Calculated properties

When marcasite-type OsSb<sub>2</sub>(110) on a cubic Ge(110) substrate is calculated with r2SCAN+rVV10, the work of separation per unit area is 1.56 J/m2, the minimum distance across the interface d<sub>min</sub> is 2.59 angstrom and the interface dipole Δ is -0.327 eV.
We ran r2SCAN+rVV10 on cubic GaSb(110) on a tetragonal Ba<sub>2</sub>OTe(001) substrate and found that its work of separation per unit area is 0.289 J/m2, its minimum distance across the interface d<sub>min</sub> is 2.73 angstrom and its interface dipole Δ is 1.04 eV.
We ran r2SCAN+rVV10 on tetragonal V<sub>3</sub>B<sub>2</sub>(201) on a face-centered cubic Ag(110) substrate and found that its work of separation per unit area is 2.62 J/m2, its minimum distance across the interface d<sub>min</sub> is 2.24 angstrom and its Φ(film) − Φ(substrate) is 0.367 eV.
We ran r2SCAN+rVV10 on trigonal GeO<sub>2</sub>(10-10) on a monoclinic HfZrO<sub>4</sub>(10-2) [ferroelectric hafnia (210)] substrate and found that its work of separation per unit area is 2.67 J/m2, its minimum distance across the interface d<sub>min</sub> is 1.76 angstrom and its interface dipole Δ is 0.683 eV.
When monoclinic LaNbO<sub>4</sub>(110) on a tetragonal SrMoO<sub>4</sub>(101) substrate, lattice match 2 is calculated with r2SCAN+rVV10, the work of separation per unit area is 1.94 J/m2, the minimum distance across the interface d<sub>min</sub> is 2.50 angstrom and the interface dipole Δ is 0.318 eV.
When perovskite NdGaO<sub>3</sub>(110) on a hexagonal ZnO(10-10) substrate is calculated with r2SCAN+rVV10, the work of separation per unit area is 1.65 J/m2, the minimum distance across the interface d<sub>min</sub> is 1.96 angstrom and the interface dipole Δ is -0.663 eV.
We ran r2SCAN+rVV10 on monoclinic Sc<sub>2</sub>Si<sub>2</sub>O<sub>7</sub>(110) on a rhombohedral Sr<sub>3</sub>P<sub>2</sub>O<sub>8</sub>(0001) substrate and found that its work of separation per unit area is 0.778 J/m2, its minimum distance across the interface d<sub>min</sub> is 2.17 angstrom and its interface dipole Δ is 2.64 eV.
When Fm-3m RbCl(110) on C2/m Lu2Si2O7(010) is calculated with r2SCAN+rVV10, the work of separation per unit area is 1.01 J/m2, the minimum distance across the interface d<sub>min</sub> is 2.59 angstrom and the interface dipole Δ is -0.260 eV.
When P63/mmc WSe2(0001) on R-3m NaYS2(10-14) is calculated with r2SCAN+rVV10, the work of separation per unit area is 0.317 J/m2, the minimum distance across the interface d<sub>min</sub> is 3.50 angstrom and the interface dipole Δ is 0.0708 eV.
When cubic LaPt<sub>2</sub>(110) on an α-W(110) substrate is calculated with r2SCAN+rVV10, the work of separation per unit area is 3.87 J/m2, the minimum distance across the interface d<sub>min</sub> is 2.50 angstrom and the Φ(film) − Φ(substrate) is -1.68 eV.
We ran r2SCAN+rVV10 on tetragonal Mo<sub>3</sub>B<sub>2</sub>(100) on a cubic Si(100) substrate (remark: this method failed a lab check: work of separation) and found that its work of separation per unit area is 4.07 J/m2.
We ran r2SCAN+rVV10 on bilayer LiReO2F4 and found that its separation energy per unit area is 0.297 J/m2, its tangential interface stiffness (K<sub>t</sub>) is 38.2 GPa/nm and its vertical separation Δz from the lower layer's top atom to the upper layer's bottom atom is 1.80 angstrom.
When Fm-3m Al(100) on P21/c ZrO2(110), fit 2 is calculated with r2SCAN+rVV10 (remark: this method failed a lab check: work of separation), the work of separation per unit area is 1.24 J/m2.
When cubic V<sub>3</sub>Sb(100) on a fcc Cu(100) substrate is calculated with r2SCAN+rVV10, the work of separation per unit area is 3.09 J/m2, the minimum distance across the interface d<sub>min</sub> is 2.32 angstrom and the Φ(film) − Φ(substrate) is -0.907 eV.
We ran r2SCAN+rVV10 on hexagonal NbN(10-10) on a cubic YMg(100) substrate, lattice match 2 and found that its work of separation per unit area is 2.67 J/m2, its minimum distance across the interface d<sub>min</sub> is 2.18 angstrom and its Φ(film) − Φ(substrate) is 2.53 eV.
When the rock salt-type KCl(001)–Cr(110) interface is calculated with r2SCAN+rVV10 (remark: this method failed a lab check: a work of adhesion's change between two substrates), the interface separation energy is 0.420 J/m2, the W<sub>adh</sub> (upper limit 2 × metal surface energy) is 0.419 J/m2 and the Young–Dupré contact angle is 150 deg.
We ran r2SCAN+rVV10 on β-KBiS<sub>2</sub>(10-14) on a cubic BaSnO<sub>3</sub>(110) substrate and found that its work of separation per unit area is 0.633 J/m2, its minimum distance across the interface d<sub>min</sub> is 2.25 angstrom and its interface dipole Δ is -0.265 eV.
We ran r2SCAN+rVV10 on Cmcm Y3Ge4(001) on P63/mmc SrIn2P2(0001) (remark: this method failed a lab check: work of separation) and found that its work of separation per unit area is 1.59 J/m2.
We ran r2SCAN+rVV10 on Fm-3m LiCl(100) on Fm-3m NaCl(100) and found that its work of separation per unit area is 0.199 J/m2, its minimum distance across the interface d<sub>min</sub> is 2.51 angstrom and its interface dipole Δ is 0.156 eV.
When double-layer GaSnTe is calculated with r2SCAN+rVV10 (remark: this method failed a lab check: work of separation), the separation energy per unit area is 0.241 J/m2.
We ran r2SCAN+rVV10 on α-Ta(110) on a tetragonal Ba<sub>3</sub>TiS<sub>5</sub>(001) substrate (remark: this method failed a lab check: work of separation) and found that its work of separation per unit area is 1.45 J/m2.
When cubic GaAs(110) on a cubic CrN(100) substrate is calculated with r2SCAN+rVV10, the work of separation per unit area is 0.720 J/m2, the minimum distance across the interface d<sub>min</sub> is 2.54 angstrom and the interface dipole Δ is 0.543 eV.
We ran r2SCAN+rVV10 on tetragonal SnO<sub>2</sub>(100) on a cubic Si(110) substrate, lattice match 2 and found that its work of separation per unit area is 2.96 J/m2, its minimum distance across the interface d<sub>min</sub> is 1.66 angstrom and its interface dipole Δ is 0.641 eV.
We ran r2SCAN+rVV10 on I41/amd Sn(100) on P6/mmm LaGa2(10-11) and found that its work of separation per unit area is 1.58 J/m2, its minimum distance across the interface d<sub>min</sub> is 2.79 angstrom and its Φ(film) − Φ(substrate) is 0.444 eV.
When the V-terminated 211 MAX-type V<sub>2</sub>AlC(0001)–TiN(001) interface is calculated with r2SCAN+rVV10, the interface separation energy is 3.11 J/m2, the W<sub>adh</sub> (upper limit 2 × metal surface energy) is 3.11 J/m2, the Young–Dupré contact angle is 41.7 deg and the film–substrate separation is 2.02 angstrom.
When P63/mmc Mg(0001) on R-3c Fe2O3(0001) is calculated with r2SCAN+rVV10 (remark: this method failed a lab check: work of separation), the work of separation per unit area is 2.82 J/m2.
When tetragonal CrO<sub>2</sub>(101) on a trigonal Mg<sub>4</sub>Ta<sub>2</sub>O<sub>9</sub>(0001) substrate is calculated with r2SCAN+rVV10 (remark: this method failed a lab check: work of separation), the work of separation per unit area is 0.918 J/m2.
When bcc Li(110) on a NiAs-type RhTe(10-10) substrate is calculated with r2SCAN+rVV10, the work of separation per unit area is 1.98 J/m2, the minimum distance across the interface d<sub>min</sub> is 2.61 angstrom and the Φ(film) − Φ(substrate) is -1.52 eV.
When the rock salt-type TiN(110)–La(111) interface is calculated with r2SCAN+rVV10, the interface separation energy is 3.03 J/m2, the W<sub>adh</sub> (upper limit 2 × metal surface energy) is 1.70 J/m2, the Young–Dupré contact angle is 0 deg and the film–substrate separation is 2.03 angstrom.
We ran r2SCAN+rVV10 on monoclinic Cu<sub>2</sub>GeS<sub>3</sub>(010) on a rhombohedral KTbS<sub>2</sub>(10-11) substrate and found that its work of separation per unit area is 0.505 J/m2, its minimum distance across the interface d<sub>min</sub> is 2.24 angstrom and its interface dipole Δ is 1.97 eV.
We ran r2SCAN+rVV10 on tetragonal Sn(100) on a hexagonal AlB<sub>2</sub>(10-12) substrate and found that its work of separation per unit area is 1.33 J/m2, its minimum distance across the interface d<sub>min</sub> is 2.44 angstrom and its Φ(film) − Φ(substrate) is -1.02 eV.
We ran r2SCAN+rVV10 on hexagonal VP(10-10) on an orthorhombic CoB(110) substrate and found that its work of separation per unit area is 3.78 J/m2, its minimum distance across the interface d<sub>min</sub> is 2.09 angstrom and its Φ(film) − Φ(substrate) is -0.354 eV.